Computed values

When the 121Sb Mössbauer parameters of Y₄SnSb₂ (I4̄2d, No. 122) is calculated with r²SCAN+rVV10, the isomer shift (IS) at the Sb site relative to InSb is 1.58 mm/s, the Sb quadrupole interaction eQV_zz is -3.73 mm/s, the principal EFG component Vzz at the Sb site is 8.50 ×10²¹ V/m² and the electric field gradient asymmetry η at the antimony nucleus is 0.10.
We ran r2SCAN meta-GGA on the 121Sb Mössbauer parameters of Ba₃Pd₉SbP₂ (P3̄m1, No. 164) and found that its isomer shift (IS) at the Sb site relative to InSb is 2.66 mm/s, its Sb quadrupole interaction eQV_zz is 4.56 mm/s, its principal EFG component Vzz at the Sb site is -10.4 ×10²¹ V/m² and its electric field gradient asymmetry η at the antimony nucleus is 0.00.
When the 121Sb Mössbauer parameters of ordered KCaSb₀.₅P₀.₅ (P4mm, No. 99) is calculated with r²SCAN+rVV10, the isomer shift (IS) at the Sb site relative to InSb is 1.40 mm/s, the Sb quadrupole interaction eQV_zz is -3.22 mm/s, the principal EFG component Vzz at the Sb site is 7.35 ×10²¹ V/m² and the electric field gradient asymmetry η at the antimony nucleus is 0.00.
We ran r²SCAN+rVV10 on the 121Sb Mössbauer parameters of MgSb₂S₄ (C2/m, No. 12) and found that its isomer shift (IS) at the Sb site relative to InSb is -5.86 mm/s, its Sb quadrupole interaction eQV_zz is 10.14 mm/s, its principal EFG component Vzz at the Sb site is -23.1 ×10²¹ V/m² and its electric field gradient asymmetry η at the antimony nucleus is 0.11.
When the 121Sb Mössbauer parameters of bismuth antimonide (R3̄m, No. 166) is calculated with r²SCAN+rVV10, the isomer shift (IS) at the Sb site relative to InSb is -2.62 mm/s, the Sb quadrupole interaction eQV_zz is 1.91 mm/s, the principal EFG component Vzz at the Sb site is -4.36 ×10²¹ V/m² and the electric field gradient asymmetry η at the antimony nucleus is 0.00.
We ran r²SCAN+rVV10 on the 121Sb Mössbauer spectrum of Sb3SeBr7 (P3m1) and found that its isomer shift (IS) at the Sb site relative to InSb is -9.26 mm/s, its Sb quadrupole interaction eQV_zz is 5.32 mm/s, its principal EFG component Vzz at the Sb site is -12.1 ×10²¹ V/m² and its electric field gradient asymmetry η at the antimony nucleus is 0.04.
We ran r2SCAN meta-GGA on the 121Sb Mössbauer parameters of MgMnSb (Pnma, No. 62) and found that its isomer shift (IS) at the Sb site relative to InSb is 1.85 mm/s, its Sb quadrupole interaction eQV_zz is -2.99 mm/s, its principal EFG component Vzz at the Sb site is 6.82 ×10²¹ V/m² and its electric field gradient asymmetry η at the antimony nucleus is 0.37.
When the 121Sb Mössbauer spectrum of PuSb (Fm-3m) is calculated with r²SCAN+rVV10, the isomer shift (IS) at the Sb site relative to InSb is 1.17 mm/s, the Sb quadrupole interaction eQV_zz is 0.16 mm/s, the principal EFG component Vzz at the Sb site is -0.36 ×10²¹ V/m² and the electric field gradient asymmetry η at the antimony nucleus is 0.00.
When the 121Sb Mössbauer parameters of CsMgSbTe₃ (P2₁/m, No. 11) is calculated with r²SCAN+rVV10, the isomer shift (IS) at the Sb site relative to InSb is -6.81 mm/s, the Sb quadrupole interaction eQV_zz is 3.24 mm/s, the principal EFG component Vzz at the Sb site is -7.39 ×10²¹ V/m² and the electric field gradient asymmetry η at the antimony nucleus is 0.11.
When the 121Sb Mössbauer spectrum of Pt6InSb (P4/mmm) is calculated with r2SCAN meta-GGA, the isomer shift (IS) at the Sb site relative to InSb is 0.65 mm/s, the Sb quadrupole interaction eQV_zz is -0.02 mm/s, the principal EFG component Vzz at the Sb site is 0.055 ×10²¹ V/m² and the electric field gradient asymmetry η at the antimony nucleus is 0.00.
We ran r2SCAN meta-GGA on the 121Sb Mössbauer parameters of LaRh₂GaSb (P4/nmm, No. 129) and found that its isomer shift (IS) at the Sb site relative to InSb is 2.06 mm/s, its Sb quadrupole interaction eQV_zz is 1.65 mm/s, its principal EFG component Vzz at the Sb site is -3.77 ×10²¹ V/m² and its electric field gradient asymmetry η at the antimony nucleus is 0.00.
We ran r²SCAN+rVV10 on the 121Sb Mössbauer parameters of ordered YSb₀.₂As₀.₈ (I4/m, No. 87) and found that its isomer shift (IS) at the Sb site relative to InSb is 1.42 mm/s, its Sb quadrupole interaction eQV_zz is 1.25 mm/s, its principal EFG component Vzz at the Sb site is -2.85 ×10²¹ V/m² and its electric field gradient asymmetry η at the antimony nucleus is 0.00.
When the 121Sb Mössbauer parameters of La₂Ni₉Sb (Cmmm, No. 65) is calculated with r2SCAN meta-GGA, the isomer shift (IS) at the Sb site relative to InSb is 2.91 mm/s, the Sb quadrupole interaction eQV_zz is 2.27 mm/s, the principal EFG component Vzz at the Sb site is -5.18 ×10²¹ V/m² and the electric field gradient asymmetry η at the antimony nucleus is 0.88.
When the 121Sb Mössbauer spectrum of Tl3Sc2SbSe6 (C2/m) is calculated with r²SCAN+rVV10, the isomer shift (IS) at the Sb site relative to InSb is -7.59 mm/s, the Sb quadrupole interaction eQV_zz is 1.57 mm/s, the principal EFG component Vzz at the Sb site is -3.58 ×10²¹ V/m² and the electric field gradient asymmetry η at the antimony nucleus is 0.16.
We ran r2SCAN meta-GGA on the 121Sb Mössbauer parameters of Ni₁₂Sn₃Sb (P4/mmm, No. 123) and found that its isomer shift (IS) at the Sb site relative to InSb is 2.90 mm/s, its Sb quadrupole interaction eQV_zz is -0.16 mm/s, its principal EFG component Vzz at the Sb site is 0.37 ×10²¹ V/m² and its electric field gradient asymmetry η at the antimony nucleus is 0.00.
We ran r²SCAN+rVV10 on the 121Sb Mössbauer parameters of Y₅Si₂Sb₂ (Cmce, No. 64) and found that its isomer shift (IS) at the Sb site relative to InSb is 1.48 mm/s, its Sb quadrupole interaction eQV_zz is 1.37 mm/s, its principal EFG component Vzz at the Sb site is -3.12 ×10²¹ V/m² and its electric field gradient asymmetry η at the antimony nucleus is 0.85.